Within GGA-PBEsol, monoclinic InGa<sub>2</sub>N<sub>3</sub> (Cm) is found to have a theoretical band gap of 0.7 eV.
monoclinic Al<sub>6</sub>Sb<sub>5</sub>As (Pm) was studied in HSE06@PBE, where its theoretical band gap equals 1.4 eV.
monoclinic TaSbO<sub>5</sub> (Pm) was studied in HSE06@PBE, where its theoretical band gap equals 2.7 eV.
Within HSE, monoclinic ordered Sn<sub>0.1</sub>Si<sub>0.4</sub>Ge<sub>0.5</sub> (Cm) (uniaxial [001] strain of +0.8%) is found to have a theoretical band gap of 0.9 eV.